Calculations on CH3NHCCH2* → CH2CNHCH2* + H* on Ru(0001) with RPBE//rev-vdW-DF2 yield an Ea from the adsorbed reactant of 0.86 eV.

Calculations on NHN* → NH* + N* on Mo(111) with optB88-vdW//rev-vdW-DF2 (remark: the same calculation in rev-vdW-DF2 missed its lab check) yield an Ea from the adsorbed reactant of 0.08 eV.

Calculations on the decomposition of chemisorbed or physisorbed SiHCl3 to surface-bound SiHCl2 and Cl on Co/Si-terminated CoSi2(110) with r2SCAN+rVV10//rev-vdW-DF2 (remark: the same calculation in rev-vdW-DF2 missed its lab check; it probably has a faster way to split) yield an Ea from the adsorbed reactant of 0.30 eV and an apparent activation energy relative to the gas-phase reactant of -0.18 eV.

With rev-vdW-DF2, we obtain for RhCl(PF3)2* → Rh(PF3)2* + Cl* on Rh(211) (remark: this method missed its lab check; a bond is so stretched that an adsorbate may be little more than its pieces; it probably has a faster way to split) an Ea from the adsorbed reactant of 0.08 eV.

With r2SCAN+rVV10//rev-vdW-DF2, we obtain for CH3CH2CH2C* → CH2CH2CH2C* + H* on Ir(111) (remark: the same calculation in rev-vdW-DF2 missed its lab check) an Ea from the adsorbed reactant of 0.61 eV.